DFT results

Crystal  Space group  Functional  Remark  Result
BaGaI3  Pnma, orthorhombic  hybrid DFT (HSE06)  -  formation energy per atom -1.34 eV atom⁻¹
MoGa6Al7Sb6As7P  R3, rhombohedral  r2SCAN+rVV10  -  calculated density 4.67 g/cm³; cohesive energy per atom 3.54 eV atom⁻¹; electronic DOS g(EF) 0.101 per eV per atom
Cs2Sr3Ti4O11F2  Fmm2  r2SCAN+rVV10  -  decomposition energy (negative if stable) 17 meV/atom
Ga2TiO5  Pnma, orthorhombic  DFT (r2SCAN)  -  calculated E_gap 1.79 eV
Ba2SnB6O12  R-3  DD-RSH-CAM  -  calculated DD-RSH-CAM band gap 5.96 eV
Zr36Au17C18S  P-6m2, hexagonal  DFT (r2SCAN)  the magnetic order is undecided  net spin moment 0.01 μ_B/atom
CaAs2O6  P-31m, trigonal  DFT (r2SCAN)  -  volume 11.5 A^3/atom
SrCaSi  Pnma, orthorhombic  DFT (r2SCAN)  -  calculated density 2.85 g/cm³; decomposition energy (negative if stable) -20 meV/atom; cohesive energy per atom 3.40 eV atom⁻¹